Simulation summary

Task: estimate the PBE result for hexagonal niobium diboride.
Answer: atomic volume 9.2 Å³ per atom

Task: estimate the PBEsol result for tetragonal Fe3PtCo (space group P4mm).
Answer: atomic volume 12.0 Å³ per atom

Task: estimate the MACE-MPA-0 (machine-learned potential) result for TiTaC2 (space group R-3m).
Answer: atomic volume 10.7 Å³ per atom

Q: What does PBEsol give for orthorhombic InTlTeSe (space group Ima2)?
A: The atomic volume is 29.5 Å³ per atom.